Simulation summary

the gas-phase ligand exchange GeCl2(CH3)2 + Al(CH3)3 → GeCl(CH3)3 + Al(CH3)2Cl was studied in transition-state theory with Eckart tunneling on r2SCAN-D4//ωB97X-D3(BJ) (remark: not checked against measurements), where its log10 of the high-pressure-limit rate constant (cm³ molecule⁻¹ s⁻¹) at 100 °C equals -23.6, its log10 of the high-pressure-limit rate constant (cm³ molecule⁻¹ s⁻¹) at 200 °C equals -21.9, its log10 of the high-pressure-limit rate constant (cm³ molecule⁻¹ s⁻¹) at 300 °C equals -20.8 and its log10 of the high-pressure-limit rate constant (cm³ molecule⁻¹ s⁻¹) at 400 °C equals -19.9.

Within transition-state theory with Eckart tunneling on ωB97M-V//ωB97X-D3(BJ), the gas-phase reaction SnCl$_2$ + HI → SnClI + HCl (remark: this method missed its lab check on rates; overstated, as the saddle lies below the reactants) is found to have a log10 of the high-pressure-limit rate constant (cm³ molecule⁻¹ s⁻¹) at 100 °C of -13.0, a log10 of the high-pressure-limit rate constant (cm³ molecule⁻¹ s⁻¹) at 200 °C of -13.0, a log10 of the high-pressure-limit rate constant (cm³ molecule⁻¹ s⁻¹) at 300 °C of -13.0 and a log10 of the high-pressure-limit rate constant (cm³ molecule⁻¹ s⁻¹) at 400 °C of -12.9.

Within transition-state theory with Eckart tunneling on PW6B95-D3(BJ)//ωB97X-D3(BJ), the gas-phase reaction SiCl$_3$OH + H$_2$O → SiCl$_2$(OH)$_2$ + HCl (remark: the same calculation in ωB97M-V missed its lab check on rates; part of the path wasn't followed, so the barrier may be higher) is found to have a log10 of the high-pressure-limit rate constant (cm³ molecule⁻¹ s⁻¹) at 100 °C of -24.0, a log10 of the high-pressure-limit rate constant (cm³ molecule⁻¹ s⁻¹) at 200 °C of -21.9, a log10 of the high-pressure-limit rate constant (cm³ molecule⁻¹ s⁻¹) at 300 °C of -20.5 and a log10 of the high-pressure-limit rate constant (cm³ molecule⁻¹ s⁻¹) at 400 °C of -19.6.

Within transition-state theory with Eckart tunneling on PBE0-D3(BJ)//ωB97X-D3(BJ), the gas-phase reaction Mo(N(CH3)2)4 + cyclo[NHSiH2NHSiH2] → Mo(cyclo[NSiH2NHSiH2])(N(CH3)2)3 + HN(CH3)2 (second reactant: a molecular model of a silazane ring of two Si; surface modeled: silicon nitride) (remark: not checked against measurements; a structure keeps a stray imaginary mode) is found to have a log10 of the high-pressure-limit rate constant (cm³ molecule⁻¹ s⁻¹) at 100 °C of -21.7, a log10 of the high-pressure-limit rate constant (cm³ molecule⁻¹ s⁻¹) at 200 °C of -20.5, a log10 of the high-pressure-limit rate constant (cm³ molecule⁻¹ s⁻¹) at 300 °C of -19.6 and a log10 of the high-pressure-limit rate constant (cm³ molecule⁻¹ s⁻¹) at 400 °C of -18.9.

the vapor-phase conversion of RhF$_6$ to Rh(CH$_3$C(O)O)F$_5$ by protonolysis with CH$_3$C(O)OH (byproduct HF) was studied in transition-state theory with Eckart tunneling on PBE0-D3(BJ)//ωB97X-D3(BJ) (remark: the same calculation in ωB97M-V missed its lab check on rates; overstated, as the saddle lies below the reactants), where its log10 of the high-pressure-limit rate constant (cm³ molecule⁻¹ s⁻¹) at 100 °C equals -13.4, its log10 of the high-pressure-limit rate constant (cm³ molecule⁻¹ s⁻¹) at 200 °C equals -13.2, its log10 of the high-pressure-limit rate constant (cm³ molecule⁻¹ s⁻¹) at 300 °C equals -13.0 and its log10 of the high-pressure-limit rate constant (cm³ molecule⁻¹ s⁻¹) at 400 °C equals -12.9.

Within transition-state theory with Eckart tunneling on PW6B95-D3(BJ)//ωB97X-D3(BJ), the gas-phase protolysis Ti(N(CH3)2)2Cl2 + HCOOH → Ti(N(CH3)2)2(HCOO)Cl + HCl (remark: the same calculation in ωB97M-V missed its lab check on rates; a lower saddle may exist) is found to have a log10 of the high-pressure-limit rate constant (cm³ molecule⁻¹ s⁻¹) at 100 °C of -16.3, a log10 of the high-pressure-limit rate constant (cm³ molecule⁻¹ s⁻¹) at 200 °C of -16.1, a log10 of the high-pressure-limit rate constant (cm³ molecule⁻¹ s⁻¹) at 300 °C of -15.9 and a log10 of the high-pressure-limit rate constant (cm³ molecule⁻¹ s⁻¹) at 400 °C of -15.7.

Within transition-state theory with Eckart tunneling on PW6B95-D3(BJ)//ωB97X-D3(BJ), the gas-phase protolysis IrCl3 + (CH3)3CNH2 → Ir((CH3)3CNH)Cl2 + HCl (remark: the same calculation in ωB97M-V missed its lab check on rates; needs a change of spin, so may be far slower; overstated, as the saddle lies below the reactants; the pair may be trapped as a complex; strong spin-orbit coupling is left out) is found to have a log10(k$_∞$/cm³ molecule⁻¹ s⁻¹) at 100 °C on the triplet surface of -14.1, a log10(k$_∞$/cm³ molecule⁻¹ s⁻¹) at 200 °C on the triplet surface of -14.3, a log10(k$_∞$/cm³ molecule⁻¹ s⁻¹) at 300 °C on the triplet surface of -14.4 and a log10(k$_∞$/cm³ molecule⁻¹ s⁻¹) at 400 °C on the triplet surface of -14.5.

Within transition-state theory with Eckart tunneling on PBE0-D3(BJ)//ωB97X-D3(BJ), the gas-phase protolysis MoH2(EtCp)2 + CH3OH → MoH(CH3O)(EtCp)2 + H2 (remark: the same calculation in ωB97M-V missed its lab check on rates) is found to have a log10 of the high-pressure-limit rate constant (cm³ molecule⁻¹ s⁻¹) at 100 °C of -45.0, a log10 of the high-pressure-limit rate constant (cm³ molecule⁻¹ s⁻¹) at 200 °C of -38.7, a log10 of the high-pressure-limit rate constant (cm³ molecule⁻¹ s⁻¹) at 300 °C of -34.4 and a log10 of the high-pressure-limit rate constant (cm³ molecule⁻¹ s⁻¹) at 400 °C of -31.4.

the abstraction Ta(CH$_3$)$_3$Cl$_2$(g) + OH(g) → Ta(CH$_2$)(CH$_3$)$_2$Cl$_2$(g) + H$_2$O(g) was studied in transition-state theory with Eckart tunneling on r2SCAN-D4//ωB97X-D3(BJ) (remark: not checked against measurements; overstated, as the saddle lies below the reactants; the pair may be trapped as a complex), where its log10 of the high-pressure-limit rate constant (cm³ molecule⁻¹ s⁻¹) at 100 °C equals -9.3, its log10 of the high-pressure-limit rate constant (cm³ molecule⁻¹ s⁻¹) at 200 °C equals -9.2, its log10 of the high-pressure-limit rate constant (cm³ molecule⁻¹ s⁻¹) at 300 °C equals -9.2 and its log10 of the high-pressure-limit rate constant (cm³ molecule⁻¹ s⁻¹) at 400 °C equals -9.4.

the gas-phase oxygen transfer NbCp(CO)3 + N2O → NbOCp(CO)3 + N2 was studied in transition-state theory with Eckart tunneling on PW6B95-D3(BJ)//ωB97X-D3(BJ) (remark: the same calculation in ωB97M-V missed its lab check on rates; overstated, as the saddle lies below the reactants; a far lower saddle may exist), where its log10 of the high-pressure-limit rate constant (cm³ molecule⁻¹ s⁻¹) at 100 °C equals -11.9, its log10 of the high-pressure-limit rate constant (cm³ molecule⁻¹ s⁻¹) at 200 °C equals -12.2, its log10 of the high-pressure-limit rate constant (cm³ molecule⁻¹ s⁻¹) at 300 °C equals -12.3 and its log10 of the high-pressure-limit rate constant (cm³ molecule⁻¹ s⁻¹) at 400 °C equals -12.4.

MoOF$_4$(g) + (CH$_3$)$_3$CNH$_2$(g) → MoO((CH$_3$)$_3$CNH)F$_3$(g) + HF(g) was studied in transition-state theory with Eckart tunneling on r2SCAN-D4//ωB97X-D3(BJ) (remark: the same calculation in ωB97M-V missed its lab check on rates), where its log10 of the high-pressure-limit rate constant (cm³ molecule⁻¹ s⁻¹) at 100 °C equals -18.3, its log10 of the high-pressure-limit rate constant (cm³ molecule⁻¹ s⁻¹) at 200 °C equals -17.7, its log10 of the high-pressure-limit rate constant (cm³ molecule⁻¹ s⁻¹) at 300 °C equals -17.2 and its log10 of the high-pressure-limit rate constant (cm³ molecule⁻¹ s⁻¹) at 400 °C equals -16.8.

the gas-phase reaction WCl$_3$F$_2$ + HF → WCl$_2$F$_3$ + HCl was studied in transition-state theory with Eckart tunneling on ωB97M-V//ωB97X-D3(BJ) (remark: this method missed its lab check on rates; overstated, as the saddle lies below the reactants; strong spin-orbit coupling is left out), where its log10 of the high-pressure-limit rate constant (cm³ molecule⁻¹ s⁻¹) at 100 °C equals -10.4, its log10 of the high-pressure-limit rate constant (cm³ molecule⁻¹ s⁻¹) at 200 °C equals -11.0, its log10 of the high-pressure-limit rate constant (cm³ molecule⁻¹ s⁻¹) at 300 °C equals -11.4 and its log10 of the high-pressure-limit rate constant (cm³ molecule⁻¹ s⁻¹) at 400 °C equals -11.6.